Computed values

orthorhombic KTlCdHfS₄ (I222) was studied in TPSSh, where its theoretical smallest direct gap equals 3.495 eV.